| Formula | Theory | Remark | Result |
|---|---|---|---|
| Zr3In on 6H-SiC(0001) | r2SCAN | - | interfacial energy 0.40 J/m² |
| Sr$_{0.5}$Ba$_{0.5}$TiO$_{3}$–NaNb$_{0.5}$Ta$_{0.5}$O$_{3}$ heterointerface on NdGaO$_{3}$(001) | a dielectric-dependent hybrid + SOC | - | valence band offset E$_{v}$(Sr0.5Ba0.5TiO3) − E$_{v}$(NaNb0.5Ta0.5O3) 0.607 eV; computed E$_{g}$(Sr0.5Ba0.5TiO3) 3.298 eV; computed E$_{g}$(NaNb0.5Ta0.5O3) 3.965 eV |
| Pnma GeSe(100) on I4/mmm Li2CN2(101) | r2SCAN+rVV10 with HSE06 band edges | - | valence band offset E$_{v}$(GeSe) − E$_{v}$(Li$_{2}$CN$_{2}$) 0.61 eV; conduction band offset E$_{c}$(GeSe) − E$_{c}$(Li$_{2}$CN$_{2}$) -2.97 eV |
| kesterite Cu$_{2}$ZnGeTe$_{4}$(001)/cubic scandium fluoride (100) heterostructure | r2SCAN+rVV10 with HSE06 band edges | - | valence band offset E$_{v}$(Cu$_{2}$ZnGeTe$_{4}$) − E$_{v}$(ScF$_{3}$) 6.42 eV; conduction band offset E$_{c}$(Cu$_{2}$ZnGeTe$_{4}$) − E$_{c}$(ScF$_{3}$) -1.98 eV |
| interface between a-La$_{0.6}$Ca$_{0.4}$O$_{1.3}$ and gallium nitride | r2SCAN | a learned potential made the glass | gate insulator density ρ$_{ins}$ 4.748 g/cc; electronic contribution to the insulator's dielectric constant 3.702 |
| Sr$_{0.5}$Pb$_{0.5}$Zr$_{0.25}$Ti$_{0.75}$O$_{3}$–K$_{0.5}$Na$_{0.5}$Ta$_{0.25}$Nb$_{0.75}$O$_{3}$ heterointerface on SrTiO$_{3}$(001) | a dielectric-dependent hybrid + SOC | - | valence band offset E$_{v}$(Sr$_{0.5}$Pb$_{0.5}$Zr$_{0.25}$Ti$_{0.75}$O$_{3}$) − E$_{v}$(K$_{0.5}$Na$_{0.5}$Ta$_{0.25}$Nb$_{0.75}$O$_{3}$) 1.186 eV; computed E$_{g}$(Sr$_{0.5}$Pb$_{0.5}$Zr$_{0.25}$Ti$_{0.75}$O$_{3}$) 2.582 eV; computed E$_{g}$(K$_{0.5}$Na$_{0.5}$Ta$_{0.25}$Nb$_{0.75}$O$_{3}$) 3.276 eV |
| film of orthorhombic silicon diselenide (010) on zinc-blende zinc telluride (110) | r2SCAN+rVV10 | - | work of separation W$_{sep}$ 0.16 J/m²; shortest interatomic distance across the interface 3.22 angstrom; interface dipole -0.13 eV |
| film of crystalline Re$_{3}$Hf on a-ZrO$_{2}$, interfacial oxygen 4.5 nm⁻² | r2SCAN with HSE06 band edges | a learned potential made the glass; doubtful | Schottky barrier height for holes 3.748 eV |